Simulation summary

r²SCAN gives Nb₃Mn₃N (I4₁md) a magnetization M of 0.39 μB per atom.

r²SCAN predicts that La₃YMn₄Si₄ (P4mm) has a magnetization M of 0.00 μB per atom.